Computed values

* Ag2 Pb1 Se3 (Cmc2_1): MACE-MPA-0 (machine-learned potential) frequency of the lowest Γ-point optical mode (negative values denote imaginary frequencies) 23.87 cm⁻¹